DFT results

| Crystal | System | Functional | Remark | Mean I-Ru ICOHP (added I bonded to 3 Ru, in an fcc hollow) [eV] | Mean I-Ru bond order ICOBI (added I bonded to 3 Ru, in an fcc hollow) |
|---|---|---|---|---|---|
| I-covered Ru(0001) at a coverage of 1.3 I atoms/nm², starting from the clean surface | simulation cell with a 0.76 nm² cross-section parallel to the surface | r2SCAN+rVV10 | from a provisional projection | -1.84 | 0.33 |